DFT results

Crystal, System, Theory, Remark, Result
OH-terminated 4H-SiC(0001) (one OH per surface Si atom), "reaction OH* + BuSH → SBu* + H2O (BuSH = butanethiol), 0.98 nm² of surface per supercell", HSE06-D3(BJ)//r2SCAN+rVV10, r2SCAN+rVV10 missed its lab check on barriers; a higher saddle may lie on the way; on the hexagonally stacked one of this polytype's two terraces, activation barrier relative to the adsorbed state 3.09 eV; ΔE_TS (vs. separated reactants) 2.55 eV
amorphous SiO2 with 4.1 OH per nm², "etch step (*O)2Si(OH)2 + H2O(g) → (*O)Si(OH)3 + *OH (H2O breaking the Si-O back bond, with a neighbouring group of the surface as the proton's relay; once the site has reacted with 1 H2O), at the Si that starts bonded to O at 1.61, O at 1.63, O at 1.63 and O at 1.63 Å, whose 1.63 Å bond breaks, 1.45 nm² cell", HSE06-D3(BJ)//r2SCAN+rVV10, "r2SCAN+rVV10 missed its lab check on barriers; one patch of a glass that a learned potential made; one site of one small amorphous model; the surface is metastable, as it has a lower form", E_a (from the adsorbed state) 1.97 eV; transition state energy E_TS referenced to the free reactants 1.27 eV; back-reaction barrier 1.53 eV
clean Co(0001) surface, "reaction CoCp2 → C10H9Co* + H* (by C-H scission; CoCp2 = bis(cyclopentadienyl)cobalt), 0.84 nm² of surface per supercell", r2SCAN+rVV10, this method missed its lab check on barriers; crowded by its periodic images; the adsorbed molecule has a nearly broken bond, activation barrier relative to the adsorbed state 0.87 eV
clean Si(001)-(2×1), "reaction Te (adatom) + Si (top layer) → Te (top layer) + Si (adatom) (an adatom's exchange into the top layer), slab model with a 2.36 nm² lateral cell", r2SCAN+rVV10, not checked against measurements; a structure isn't fully relaxed, "barrier height 1.96 eV; reverse barrier height E_b,rev 1.12 eV"
bare TiN(100), "reaction MoF6 → MoF6* (between the inhibitors) at a full inhibitor layer of butanethiol (bound by BuSH → C4H9S* + ½ H2; 5.6 per nm²), less one molecule per cell,, 1.78 nm² cell", optB88-vdW//r2SCAN+rVV10, "not checked against measurements; the adsorbed precursor is ionized, so this holds only at about one per cell; the inhibitors move aside, over an unknown barrier; the reference layer relaxed to a lower form; the top may be a constrained point on the way into the layer", activation barrier relative to the adsorbed state 0.16 eV
Si(100)-(2×1):F with one F per dimer atom, "etch step (*Ge)(*Si)SiF2 + HF(g) → (*Ge)SiF3 + *SiH (HF breaking the Si-Si back bond; once the site has reacted with 1 F2; Ge in place of one of the site's Si neighbours), simulation box with 1.18 nm² in-plane area", RPBE//r2SCAN+rVV10, r2SCAN+rVV10 missed its lab check on barriers, E_a (from the adsorbed state) 1.34 eV; transition state energy E_TS referenced to the free reactants 1.43 eV; back-reaction barrier 2.21 eV; overall forward barrier (maximum energy rise between any two states in reaction order) 1.43 eV
"Ge(100)-(2×1), with one H on each dimer atom", "reaction Ge-H* + SiH4 → Ge-SiH3* + H2, 1.28 nm² cell", optB88-vdW//r2SCAN+rVV10, r2SCAN+rVV10 missed its lab check on barriers; other bonds change too, activation barrier relative to the adsorbed state 1.57 eV; ΔE_TS (vs. separated reactants) 1.31 eV
amorphous Si3N4 with 4.3 NH2 and 4.3 NH per nm², "reaction N-H* + HfCl4 → N-HfCl3* + HCl, 1.16 nm² cell", optB88-vdW//r2SCAN+rVV10, r2SCAN+rVV10 missed its lab check on barriers; its edge-sharing tetrahedra may be unusually reactive; one patch of a glass that a learned potential made; the slab has a lower form, activation barrier relative to the adsorbed state 0.80 eV; ΔE_TS (vs. separated reactants) -1.22 eV
Mo(110) with a terrace Br coverage of 3.6 nm⁻², "etch step *MoBr2 + *Br → MoBr3(g) (the Mo is an adatom, and takes Br from the terrace), periodic surface cell, 1.12 nm² in area", rev-vdW-DF2//r2SCAN+rVV10, not checked against measurements; a higher saddle may lie on the way; a lower path may exist; other bonds change too, "activation energy barrier 0.85 eV; barrier for the reverse step, starting from the adsorbed products 0.39 eV"
Al(111) clean surface, "reaction MoF6 → MoF5* + F* (dissociative adsorption), slab model with a 1.10 nm² lateral cell", rev-vdW-DF2//r2SCAN+rVV10, r2SCAN+rVV10 missed its lab check on barriers; a barrierless path may exist, "E_a from the adsorbed state 0.27 eV; relative energy of the transition state (zero = separated reactants) -2.69 eV; reverse barrier height E_b,rev 0.05 eV"
hydroxylated m-HfO2(-111) with 2.3 terminal and 2.3 bridging OH groups per nm², "reaction O-H* + HfI4 → O-HfI3* + HI (first ligand exchange), slab model with a 1.31 nm² lateral cell", ωB97M-V//r2SCAN+rVV10, r2SCAN+rVV10 missed its lab check on barriers; a higher saddle may lie on the way; a lower path may exist; other bonds change too, "E_a from the adsorbed state 1.40 eV; maximum uphill energy along the full pathway through desorption, from any state to any later one 1.44 eV"
a-Al2O3 (7.2 OH/nm²), "reaction OH* + tBuCOOH → O2CtBu* + H2O (tBuCOOH = pivalic acid), 1.11 nm² of surface per supercell", optB88-vdW//r2SCAN+rVV10, r2SCAN+rVV10 missed its lab check on barriers; includes a surface proton's move; one patch of a glass that a learned potential made; the slab has a lower form, activation barrier relative to the adsorbed state 0.35 eV
clean Cu(100) surface, "reaction BuSH → SBu* + H* (by S-H scission; BuSH = butanethiol), 1.01 nm² of surface per supercell", optB88-vdW//r2SCAN+rVV10, r2SCAN+rVV10 missed its lab check on barriers, activation barrier relative to the adsorbed state 0.48 eV; ΔE_TS (vs. separated reactants) -0.60 eV
amorphous WO3 with 4.1 OH per nm² (a model of tungsten's native oxide), "reaction O-H* + HfCpCl3 → O-Hf(C5H5)Cl2* + HCl (HfCpCl3 = trichloro(cyclopentadienyl)hafnium), 1.46 nm² cell", rev-vdW-DF2//r2SCAN+rVV10, r2SCAN+rVV10 missed its lab check on barriers; a lower path may exist; one patch of a glass that a learned potential made, activation barrier relative to the adsorbed state 0.58 eV; ΔE_TS (vs. separated reactants) -0.42 eV
H-covered Si(001)-2×1 doped with a single Sn atom at the first atom's dimer-partner site, "reaction H* + H* → H2(g) (recombinative desorption) at neighbouring atoms of two dimers in one row (Si-H and Si-H), slab model with a 2.36 nm² lateral cell", HSE06-D3(BJ)//r2SCAN+rVV10, r2SCAN+rVV10 missed its lab check on barriers, "barrier height 2.33 eV; ΔE‡_rev (adsorbed products) 0.06 eV; maximum uphill energy along the full pathway through desorption, from any state to any later one 2.34 eV"
Si0.5Ge0.5(100)(2×1) with one Cl per dimer atom, "etch step (*Si)SiCl3 → *SiCl + SiCl2(g) (SiCl2 leaving; once the site has reacted with 2 Cl2), periodic surface cell, 1.22 nm² in area", rev-vdW-DF2//r2SCAN+rVV10, r2SCAN+rVV10 missed its lab check on barriers; includes the strain of a crowded layer; one random arrangement of the alloy, "activation energy barrier 0.66 eV; barrier for the reverse step, starting from the adsorbed products 0.23 eV"